DFT results

[r2SCAN meta-GGA] LaSmSiO₅ in I4/mmm, No. 139: density = 6.49 g/cm³, energy above competing phases = 229 meV/atom [experiment: LaSmSiO5 (P21/c): density = 6.1 g/cm³ (solid solution)]
[r²SCAN+rVV10] ordered NiHf₀.₅Zr₀.₅S₃ in Fdd2, No. 43: density = 5.07 g/cm³, energy above competing phases = 84 meV/atom, cohesive energy = 5.29 eV/atom
[r²SCAN+rVV10] Mg₄SnO₅ in I4, No. 79: density = 4.31 g/cm³, energy above competing phases = 235 meV/atom, cohesive energy = 4.98 eV/atom
[r²SCAN+rVV10] PtSc₂S₄ in P1̄, No. 2: density = 4.84 g/cm³, cohesive energy = 5.45 eV/atom
[r²SCAN+rVV10] SiNH in Pmn2₁, No. 31, nonmagnetic calculation: density = 2.19 g/cm³, cohesive energy = 4.74 eV/atom
[rev-vdW-DF2] S in C2: density = 1.92 g/cm³ [experiment: S (α, orthorhombic, Fddd): density = 2.09 g/cm³ (298 K)]
[r²SCAN+rVV10] ZnGa₂As₂ in P3, No. 143: density = 5.59 g/cm³, energy above competing phases = 55 meV/atom, cohesive energy = 3.07 eV/atom, states at Fermi level = 0.11 per eV per atom
[r2SCAN meta-GGA] Nb₂O₅ (niobia) in C2, No. 5: density = 5.55 g/cm³, energy above competing phases = 354 meV/atom, cohesive energy = 6.40 eV/atom [experiment: Nb2O5 (phase not stated): density = 4.47 g/cm³ (theoretical (fully dense)), cohesive energy = 6.79 eV per atom]
[r2SCAN meta-GGA] Ga₂WN₄ in P3m1, No. 156: density = 8.57 g/cm³, energy above competing phases = 130 meV/atom, cohesive energy = 5.13 eV/atom, states at Fermi level = 0.02 per eV per atom
[r²SCAN+rVV10] Ru2IrO7 in P42/mmc: density = 7.71 g/cm³, energy above competing phases = 282 meV/atom, cohesive energy = 4.87 eV/atom, states at Fermi level = 0.36 per eV per atom
[r²SCAN+rVV10] Ni₃In₂Bi₅ in C2/m, No. 12: density = 10.13 g/cm³, energy above competing phases = 18 meV/atom, cohesive energy = 3.35 eV/atom, states at Fermi level = 0.41 per eV per atom
[r2SCAN meta-GGA] Mg2Al4ZrSiN8 in Pm: density = 3.57 g/cm³, cohesive energy = 5.62 eV/atom
[r2SCAN meta-GGA] Rh₂FeAl in P4/mmm, No. 123: density = 9.06 g/cm³, energy above competing phases = 8 meV/atom, cohesive energy = 5.50 eV/atom, states at Fermi level = 0.27 per eV per atom
[r2SCAN meta-GGA] CuCr₄VS₈ in Pmma, No. 51: density = 3.88 g/cm³, energy above competing phases = 23 meV/atom, cohesive energy = 4.30 eV/atom
[r²SCAN+rVV10] MoCoPd₃P₅ in Pmn2₁, No. 31: density = 7.09 g/cm³, energy above competing phases = 176 meV/atom, cohesive energy = 4.59 eV/atom, states at Fermi level = 0.45 per eV per atom
[r2SCAN meta-GGA] AlBO3 in C2/c: density = 3.81 g/cm³, energy above competing phases = 51 meV/atom, cohesive energy = 6.57 eV/atom
[r²SCAN+rVV10] Sb₂F₅ in P2₁, No. 4: density = 4.87 g/cm³, energy above competing phases = 57 meV/atom, cohesive energy = 3.77 eV/atom
[r2SCAN meta-GGA] MgHfMn₂ in P1, No. 1: density = 7.35 g/cm³, energy above competing phases = 49 meV/atom, cohesive energy = 3.73 eV/atom, states at Fermi level = 0.64 per eV per atom
[r2SCAN meta-GGA] Ni₂Pd₅Cu₄Au in P3̄m1, No. 164: density = 11.37 g/cm³, energy above competing phases = 35 meV/atom, cohesive energy = 4.13 eV/atom, states at Fermi level = 0.42 per eV per atom
[r2SCAN meta-GGA] K5AgS2 in I4/mcm: density = 2.10 g/cm³, energy above competing phases = 121 meV/atom, cohesive energy = 2.46 eV/atom
[r2SCAN meta-GGA] Ru₄AlSi₃ in I4/mmm, No. 139: density = 8.59 g/cm³, energy above competing phases = 5 meV/atom, cohesive energy = 6.08 eV/atom, states at Fermi level = 0.17 per eV per atom
[r2SCAN meta-GGA] Sr2MgAlN3 in P41: density = 4.27 g/cm³, energy above competing phases = 26 meV/atom, cohesive energy = 4.39 eV/atom
[r2SCAN meta-GGA] Ti8C5 in R-3m: density = 4.58 g/cm³, energy above competing phases = 21 meV/atom, cohesive energy = 6.66 eV/atom, states at Fermi level = 0.34 per eV per atom
[r2SCAN meta-GGA] PdTiF6 in Fm-3m: density = 3.42 g/cm³, energy above competing phases = 18 meV/atom, cohesive energy = 4.57 eV/atom
[r²SCAN+U] BaVO(H2PO4)(PO4)·H2O in P21/c: density = 3.54 g/cm³, energy above competing phases = 0 meV/atom
[r²SCAN+U] MoO(OH) in Pmn2₁, No. 31: density = 5.66 g/cm³, energy above competing phases = -48 meV/atom
[r2SCAN meta-GGA] Sr₂ZnO₂(SeO₄) in Pc, No. 7: density = 4.49 g/cm³, energy above competing phases = 100 meV/atom, cohesive energy = 4.41 eV/atom
[r²SCAN+rVV10] Mg2NiSn in F-43m: density = 5.49 g/cm³, cohesive energy = 3.04 eV/atom, states at Fermi level = 0.331 per eV per atom
[r²SCAN+U] CdInSnMoO₆ in R3, No. 146: density = 7.12 g/cm³
[r2SCAN meta-GGA] HfSi₃ in Pmma, No. 51: density = 5.90 g/cm³, energy above competing phases = 147 meV/atom, cohesive energy = 5.37 eV/atom, states at Fermi level = 0.34 per eV per atom
[r²SCAN+rVV10] TaFe₂As₃ in Pmn2₁, No. 31: density = 9.52 g/cm³, energy above competing phases = 50 meV/atom, cohesive energy = 4.84 eV/atom, states at Fermi level = 0.21 per eV per atom
[r2SCAN meta-GGA] HfSn3 in Cmmm: density = 8.55 g/cm³, energy above competing phases = 53 meV/atom, cohesive energy = 4.18 eV/atom, states at Fermi level = 0.38 per eV per atom